Computed values

At the r²SCAN+rVV10 level, the clean Al(100) surface after uptake of 9.4 N atoms/nm² (1.27 nm² surface cell) (remark: a rebuilt layer, which a real surface needn't reach; from a provisional projection) shows an average ICOHP of the intact Al–Al back bonds before surface modification, for a lifted surface Al that binds 3 added N of -2.58 eV and an ICOHP averaged over the remaining back bonds to Al after the modification step, for a lifted surface Al bonded to 3 of the added N atoms of -0.52 eV.